Computed values

Q: What does r2SCAN+rVV10 give for the (011) surface of Rb2AgNbS4 (Fddd) (ending in Rb over S)?
A: The displacement of surface rubidium atoms away from the middle of the slab is -0.22 Å.